Crystal	Symmetry	Theory	Result
C5H5N5O5	C2/c	r2SCAN+rVV10	effective electron mass at 12° to the a direction 1.9 m_e; electron effective mass along a direction 12° from the reciprocal axis c* 3.8 m_e; effective electron mass in the b direction 7.3 m_e
CaMgAsCl	R3̄m	r2SCAN+rVV10	m*_DOS (electrons) 1.2 m_e; conduction-band effective DOS at 300 K 3.4e+19 per cm³; energy difference between the first and second conduction bands 0.57 eV; mh* 1.2 m_e; mh* (DOS) 2.8 m_e; effective density of states for holes at T = 300 K 1.2e+20 per cm³
olivine-type Li₂ZnCl₄	-	r2SCAN shifted to the HSE06 gap	photon energy at which the direct absorption coefficient reaches 1 μm⁻¹ 6.31 eV; calculated optical absorption onset relative to Eg 0.03 eV; photon energy at which the direct absorption coefficient reaches 10 μm⁻¹ 6.76 eV; coefficient of direct absorption for 589 nm light 0.00 per μm; ideal PCE at 0.5 μm absorber thickness (direct transitions only) 0.0 %
RbLi6NpO6	R-3m	HSE06	calculated band gap 3.17 eV
Ca₂Ag₄Zn₃Ga	P4̄m2	r2SCAN	elastic constant C11 65.4 GPa; elastic constant C12 60.6 GPa; elastic constant C13 63.8 GPa; elastic constant C33 92.0 GPa; elastic constant C44 19.7 GPa; elastic constant C66 20.3 GPa
Ti2Ta4V	P-1	r2SCAN	mean Ti Bader volume 12.3 Å³; mean Ta Bader volume 20.5 Å³; mean V Bader volume 14.4 Å³
La₄CoBi	C2/m	r2SCAN	La 5d PDOS at EF (states/eV/La atom) 0.98; La 4f PDOS at EF (states/eV/La atom) 0.11; Co 3d PDOS at EF (states/eV/Co atom) 0.46; Bi 6s PDOS at EF (states/eV/Bi atom) 0.023; Bi 6p PDOS at EF (states/eV/Bi atom) 0.16
CsAg5F8	C2/m	HSE06	calculated band gap 0.00 eV
Ca₂FeO₄	I4₁/acd	r2SCAN+U	Fe magnetic moment 3.42 μ_B
Zr2CdIn	Cmmm	r2SCAN	mean Zr Bader volume 18.4 Å³; mean Cd Bader volume 24.0 Å³; mean In Bader volume 25.7 Å³
CaV₂O₄	P2₁/c	r2SCAN+U shifted to the HSE06 gap	n (λ = 589 nm, E at 41° to a) 2.17; RI at 589 nm (42° from the c axis) 2.26; n (E ∥ b, λ = 589 nm) 2.31
C₁₂H₂₆N₈O₁₀Pt	P1̄	r2SCAN+rVV10	mean Pt Bader volume 22.4 Å³; mean C Bader volume 8.4 Å³; mean O Bader volume 16.1 Å³; mean N Bader volume 11.9 Å³; mean H Bader volume 4.5 Å³